compound & case & method & ⟨Sn–Cl⟩ [Å] & ⟨Mn–C⟩ [Å] & ⟨Mn–Sn⟩ [Å] & min. intermol. Cl-Cl dist. [Å] & smallest intermolecular Cl–C separation [Å] & smallest intermolecular O–C separation [Å] \\
\hline
MnSn(CO)$_5$Cl$_3$(s) & P21/c molecular crystal with 8 formula units in the primitive unit cell & rev-vdW-DF2 & 2.369 & 1.846 & 2.595 & 3.43 & 3.40 & 3.25 \\